A two-dimensional structure of WMoO6 (Pm) (layer count 2) was studied in PBE0@PBE, where its calculated smallest valence-to-conduction band gap at the same k-point equals 3.868 eV.

In2AlGaO6 (Cm) was studied in LDA (remark: doubtful), where its harmonic average of the effective mass of holes over crystal directions equals 8.227 m_0.